Q: What does hybrid DFT (HSE06) give for orthorhombic thulium hafnate (Ama2, No. 40) (remark: 4f levels left out)?
A: The calculated band-gap energy is 5.3 eV.